Calculated properties

1. AuTi4AsC2 (space group P-6m2), with the lattice vectors of Ti4AuAsN2: DFT-HSE06 density of states within about 0.2 eV of the Fermi level 0.521 states/eV per atom
2. gamma titanium aluminide: GAM density of states within about 0.2 eV of the Fermi level 0.920 states/eV per atom, mean Fermi velocity 3.624 10⁵ m/s
3. In3PtLa (space group I4mm), +2% isotropic strain within the (001) plane: DFT-PBEsol density of states within about 0.2 eV of the Fermi level 0.501 states/eV per atom
4. δ′-niobium nitride, +1.5% [1-100] uniaxial strain, lateral dimensions fixed: DFT-r2SCAN density of states within about 0.2 eV of the Fermi level 0.189 states/eV per atom, mean Fermi velocity 4.493 10⁵ m/s, energy relative to the unstrained cell 4.526 meV/atom, uniaxial stress, positive in tension 8.902 GPa
5. ZrW3B4 (space group Pmm2): rev-vdW-DF2 density of states within about 0.2 eV of the Fermi level 0.342 states/eV per atom
6. Zn2MgSrGe2 (space group P-3m1): DFT (LDA) density of states within about 0.2 eV of the Fermi level 0.182 states/eV per atom
7. Hf2ZrN (space group Cmmm): DFT-HSE06 density of states within about 0.2 eV of the Fermi level 0.312 states/eV per atom, mean Fermi velocity 5.144 10⁵ m/s, shear modulus (Hill average) 81.45 GPa, Young's modulus (Hill average) 206.0 GPa, Poisson's ratio (Hill average) 0.264, longitudinal speed of sound in a polycrystal 4.845 km/s
8. Cu4S3O (space group I-42m), at p = 5 GPa: DFT-r2SCAN density of states within about 0.2 eV of the Fermi level 0.410 states/eV per atom
9. Heusler Co2MnGa (space group Fm-3m), -2% biaxial strain in the (111) plane: TPSS density of states within about 0.2 eV of the Fermi level 0.528 states/eV per atom, mean Fermi velocity 2.008 10⁵ m/s, spin polarisation near the Fermi level 74.13 %, largest spin moment on one atom 2.620 μB [experiment: unstrained Co2MnGa (L21, Fm-3m): ordered moment = 3 μB (for Mn)]
10. Rh7Co (space group Fm-3m): WC (remark: not the ground state) density of states within about 0.2 eV of the Fermi level 1.360 states/eV per atom, spin polarisation near the Fermi level 0.16 %, largest spin moment on one atom 1.924 μB
11. Sn2CGe (space group P63mc), -3.6% isotropic strain within the (10-10) plane: LDA+SOC density of states within about 0.2 eV of the Fermi level 0.184 states/eV per atom
12. SnSTe (space group C2/m), +0.8% isotropic strain within the (100) plane: SCAN+rVV10 density of states within about 0.2 eV of the Fermi level 0.170 states/eV per atom